Computed values

Formula; System; Theory; Remark; Result
a free-standing (101) film of 8 cation layers cut from polar orthorhombic (Pca21) Hf0.5Zr0.5O2; polar axis c, Hf and Zr in alternate planes, with 3 × (O replaced by NH) on each face per 37 Å² cell; r²SCAN+rVV10; "not checked against measurements; it may have no barrier to the lower form; sensitive to the arrangement of H; only metastable; the k-mesh can miss a band edge"; "bulk-referenced electron affinity (positive polarization face) 0.62 eV; electron affinity χ of the negatively poled surface, referenced to the bulk conduction band minimum 2.45 eV"
a free-standing (100) film of 6 cation layers cut from α-PbO2-type (Pbcn) TiO2; indexed on a 4.5 × 5.5 × 4.9 Å cell, bare; r²SCAN+rVV10; "not checked against measurements; the k-mesh can miss a band edge"; electron affinity from the bulk CBM, averaged over both surfaces 5.12 eV
free-standing (110) slab of tetragonal (P42/nmc) HfO₂ with 12 cation layers; indexed on a 3.6 × 3.6 × 5.2 Å cell, bare; r²SCAN+rVV10; "not checked against measurements; it may have no barrier to the lower form; only metastable; the k-mesh can miss a band edge"; electron affinity from the bulk CBM, averaged over both surfaces 3.07 eV
nonpolar o-phase (Pbcn) ZrO₂ (110) film with 4 layers of metal ions and vacuum on both sides; indexed on a 5.0 × 5.6 × 5.2 Å cell, bare; one-shot HSE06 on r²SCAN+rVV10 orbitals and geometries; "not checked against measurements; the Pbcn crystal isn't quite a minimum; it may have no barrier to the lower form; only metastable; the k-mesh can miss a band edge"; electron affinity from the bulk CBM, averaged over both surfaces 1.02 eV
free-standing (100) film of 3 cation layers cut from body-centred tetragonal (P42/mnm) AlN; indexed on a 5.3 × 5.3 × 3.1 Å cell, bare; r²SCAN+rVV10; "not checked against measurements; the k-mesh can miss a band edge"; electron affinity from the bulk CBM, averaged over both surfaces 1.60 eV
unsupported GaN(110) film (NaCl structure, Fm-3m, 10 cation layers); bare; r²SCAN+rVV10; "not checked against measurements; it may have no barrier to the lower form; only metastable; the k-mesh can miss a band edge"; electron affinity from the bulk CBM, averaged over both surfaces 4.16 eV
freestanding (0001)-oriented α-Al₂O₃ (corundum structure, R3̄c) film 5 cation layers thick; indexed on a 4.8 × 4.8 × 13.0 Å cell, bare; HSE06 on r²SCAN+rVV10 geometries; "not checked against measurements; the k-mesh can miss a band edge"; electron affinity from the bulk CBM, averaged over both surfaces -0.67 eV
a free-standing (001) film of 5 cation layers cut from rutile (P42/mnm) SnO2; bare; one-shot HSE06 on r²SCAN+rVV10 orbitals and geometries; "not checked against measurements; a one-shot gap may be too wide; the k-mesh can miss a band edge"; electron affinity from the bulk CBM, averaged over both surfaces 4.74 eV
unsupported slab model of β-Ga₂O₃(100) built from 2 cation layers of the C2/m crystal; indexed on a 12.2 × 3.0 × 5.8 Å cell, bare; r²SCAN+rVV10; "not checked against measurements; the k-mesh can miss a band edge"; electron affinity from the bulk CBM, averaged over both surfaces 4.46 eV
free-standing (100) film of 4 cation layers cut from body-centred tetragonal (P42/mnm) ZnO; indexed on a 5.5 × 5.5 × 3.3 Å cell, bare; r²SCAN+rVV10; "not checked against measurements; the k-mesh can miss a band edge"; electron affinity from the bulk CBM, averaged over both surfaces 4.88 eV